HISS gives the Ga_As defect near the Al2O3-on-In0.5Ga0.5As(110) interface (at 9.1 Å into In0.5Ga0.5As off interface 2, the In0.5Ga0.5As (110) lower face bordering Al2O3, with bonds to 2 Ga and 2 In) (remark: one site in one model; the same calculation in HSE06 missed its lab check) a trap energy E_T − E_V for the +1/0 transition, with respect to the In0.5Ga0.5As valence band of 0.04 eV, a trap energy E_T − E_V for the 0/-1 transition, with respect to the In0.5Ga0.5As valence band of 0.50 eV and a trap energy E_T − E_V for the -1/-2 transition, with respect to the In0.5Ga0.5As valence band of 0.76 eV. TASK gives Ga_As near the interface of pseudomorphic In0.5Ga0.5As on InP(001) (at a depth of 1.0 Å in the In0.5Ga0.5As from interface 1, with 1 Ga + 3 In as nearest neighbors) (remark: one site in one model; the same calculation in HSE06 missed its lab check) a trap energy E_T − E_V for the -1/-2 transition, with respect to the In0.5Ga0.5As valence band of 0.79 eV.